Simulation summary

HISS predicts that a neutral N interstitial (N$_{i}$) in Sc$_6$ZnAl$_5$ (Cmmm, #65) (36-atom cell) has a density of states within about 0.4 eV of the Fermi level of 0.316 states/eV per atom.